DFT (r2SCAN) run on V2Tl in #139, with the lattice vectors of Nb2Tl finished: DOS within ~0.2 eV of EF = 0.860 states/eV per atom, avg. Fermi velocity vF = 3.101 10⁵ m/s
rVV10 run on Hf2ZrTiSe8 in #156 (remark: doubtful: the gap is so narrow that the bands may be crossed or inverted) finished: theoretical Eg = 0.04 eV
TPSS run on BaMgIn2 in #225 finished: V/N = 29.4 Å3/atom
DFT (LDA) run on Sc2TiRh3 in #123 finished: formation energy = -0.92 eV atom⁻¹
SevenNet-0 (machine-learned potential) run on NbRh3In2 in P4/mmm (remark: doubtful: it relaxed to a cell whose proportions differ from the given one's by over 8%) finished: elastic stiffness coefficient c44 = 50.07 GPa, VRH Poisson's ratio = 0.431, polycrystalline longitudinal elastic wave velocity vl = 4.188 km/s, aggregate shear-wave velocity VS = 1.458 km/s, Debye temperature (elastic) = 192.3 K
SCAN run on Heusler ZrAu2In in #225 finished: DOS within ~0.2 eV of EF = 0.314 states/eV per atom
rVV10+U run on CuGaSn2O6 in #146 finished: DOS within ~0.2 eV of EF = 0.463 states/eV per atom
DFT-PBEsol run on MgCd5Se6 in R3 (remark: doubtful) finished: orientationally averaged electronic relative permittivity εr,∞ = 7.004, long-wavelength index of refraction (isotropic average) = 2.647
PET-OMAD-S (machine-learned potential) run on AgAlSiSe4 in #82 finished: elastic stiffness coefficient c44 = 27.61 GPa, VRH Poisson's ratio = 0.268, polycrystalline longitudinal elastic wave velocity vl = 3.642 km/s, aggregate shear-wave velocity VS = 2.049 km/s, Debye temperature (elastic) = 236.3 K
DFT (LDA) run on In3GaN4 in #215 finished: theoretical Eg = 0.00 eV
hybrid DFT (HSE06) run on Na2YScSe4 in P2/m finished: V/N = 24.4 Å3/atom
DFT-PBEsol run on CdV2O6 (cadmium metavanadate) in #12 finished: formation energy = -2.16 eV atom⁻¹